r²SCAN predicts that Au2CuIn (I4/mmm) has an E_form of -0.11 eV/atom.